| Compound | System | Theory | Remark | Rice-Wang change in the work of separation per antisite atom, antisite on the Ru fracture surface (negative if embrittling) [eV] |
|---|---|---|---|---|
| Sc_Al substitutional defect at the Al3Sc(111)/Ru(0001) coincidence-lattice interface | antisite coverage of one per 0.87 nm², surface unit cells matched 3:13, relative rotation 16.1°, 2.7% and 2.7% strain on Ru | RPBE | the same calculation in r2SCAN missed its lab check; an idealized interface, with no sites tried inside the Ru; the conductor would break within itself first | -0.34 |